| Crystal | Theory | Remark | Result |
|---|---|---|---|
| a-Zn0.54Si0.26W0.2O1.66 | r2SCAN+rVV10 | a learned potential made the glass | density (d) 5.023 g/cc; modulus of elasticity 65.1 GPa; mean coordination of the cations 4.32; average bond length d_avg 1.862 angstrom; energy of formation ΔEf -2.18 eV/atom |
| a-Te0.47S0.3Ge0.23 | r2SCAN+rVV10 | a learned potential made the glass | density (d) 4.474 g/cc; modulus of elasticity 19.5 GPa; average coordination number 2.50; average bond length d_avg 2.484 angstrom; energy of formation ΔEf -0.0852 eV/atom |
| a-Al0.6Ta0.4O1.9 | r2SCAN+rVV10 | a learned potential made the glass | density (d) 5.397 g/cc; modulus of elasticity 110 GPa; mean coordination of the cations 4.88; average bond length d_avg 1.872 angstrom; energy of formation ΔEf -3.12 eV/atom |
| a-S0.41Sb0.4Se0.1Te0.09 | r2SCAN+rVV10 | a learned potential made the glass | density (d) 4.602 g/cc; modulus of elasticity 20.2 GPa; average coordination number 2.49; average bond length d_avg 2.583 angstrom; energy of formation ΔEf -0.181 eV/atom |
| a-Se0.89As0.11 | r2SCAN+rVV10 | a learned potential made the glass | density (d) 4.228 g/cc; modulus of elasticity 12.7 GPa; average coordination number 2.11; average bond length d_avg 2.377 angstrom; energy of formation ΔEf 0.0595 eV/atom |
| amorphous Co44Fe44Zr12 | r²SCAN | a learned potential made the glass | density (d) 7.981 g/cc; average coordination number 12.6; average bond length d_avg 2.632 angstrom; energy of formation ΔEf 0.00823 eV/atom |
| amorphous silicon oxynitride (N/(N+O) = 0.88) | r2SCAN+rVV10 | a learned potential made the glass | density (d) 2.970 g/cc; modulus of elasticity 229 GPa; mean coordination of the cations 4.01; average bond length d_avg 1.731 angstrom; energy of formation ΔEf -1.25 eV/atom |
| a-Zr0.6Ti0.4O2 | r2SCAN+rVV10 | a learned potential made the glass | density (d) 4.877 g/cc; modulus of elasticity 136 GPa; mean coordination of the cations 6.21; average bond length d_avg 2.069 angstrom; energy of formation ΔEf -3.51 eV/atom |
| a-Te0.33Se0.32As0.18Ge0.17 | r2SCAN+rVV10 | a learned potential made the glass | density (d) 4.829 g/cc; modulus of elasticity 16.8 GPa; average coordination number 2.53; average bond length d_avg 2.524 angstrom; energy of formation ΔEf -0.0284 eV/atom |
| a-Si0.6B0.4O1.8 | r2SCAN+rVV10 | a learned potential made the glass | density (d) 2.104 g/cc; modulus of elasticity 44.2 GPa; mean coordination of the cations 3.60; average bond length d_avg 1.536 angstrom; energy of formation ΔEf -2.80 eV/atom |
| a-Al0.78Ta0.14Zr0.08O1.68 | r2SCAN+rVV10 | a learned potential made the glass | density (d) 4.432 g/cc; modulus of elasticity 145 GPa; mean coordination of the cations 4.95; average bond length d_avg 1.870 angstrom; energy of formation ΔEf -3.22 eV/atom |
| a-La0.5Si0.28Pb0.22O1.53 | r2SCAN+rVV10 | a learned potential made the glass | density (d) 5.996 g/cc; modulus of elasticity 62.2 GPa; mean coordination of the cations 5.60; average bond length d_avg 2.309 angstrom; energy of formation ΔEf -3.12 eV/atom |
| a-La0.5Hf0.38Bi0.12O1.69 | r2SCAN+rVV10 | a learned potential made the glass | density (d) 7.636 g/cc; modulus of elasticity 93.0 GPa; mean coordination of the cations 6.27; average bond length d_avg 2.320 angstrom; energy of formation ΔEf -3.47 eV/atom |
| a-Se0.5Sb0.22Ge0.15Te0.13 | r2SCAN+rVV10 | a learned potential made the glass | density (d) 4.896 g/cc; modulus of elasticity 17.2 GPa; average coordination number 2.57; average bond length d_avg 2.566 angstrom; energy of formation ΔEf -0.155 eV/atom |
| a-Ti0.58Si0.33Nb0.09O2.04 | r2SCAN+rVV10 | a learned potential made the glass | density (d) 3.299 g/cc; modulus of elasticity 82.4 GPa; mean coordination of the cations 4.86; average bond length d_avg 1.826 angstrom; energy of formation ΔEf -3.11 eV/atom |
| a-Al0.405Si0.335Mg0.26O1.54 | a learned potential | - | mass per unit volume 2.658 g/cc; atomic density (N) 79.24 atoms/nm³; average cation CN 4.326 |